Simulation summary

Bi2Si2O7 (C2/m), at 6 GPa
functional: r2SCAN
static permittivity: 15.6

NaLi₂Lu₃S₆ (C2/m, no. 12)
functional: r²SCAN+D4
static permittivity: 16.9

Y₂SiMoO₈ (I4̄, no. 82)
functional: PBEsol
static permittivity: 17.0

K₂HfTeO₆ (Fm3̄m, no. 225), +2.4% uniaxial strain along [001]
functional: r2SCAN
remark: doubtful: two programs disagree under PBEsol
static permittivity: 18.5

YAlO3 (R-3)
functional: PBEsol
static permittivity: 15.7
expt.: YAlO3 (Pnma): static permittivity 15.7 (at microwave frequency)

RbK₂TlBr₄ (P2/m, no. 10), +3.6% biaxial strain in the (001) plane
functional: r2SCAN
static permittivity: 8.5

MgZn₃STe₃ (Pmm2, no. 25)
functional: r2SCAN
static permittivity: 9.9

BaZnAsH (P3m1)
functional: PBEsol
remark: doubtful
static permittivity: 17.6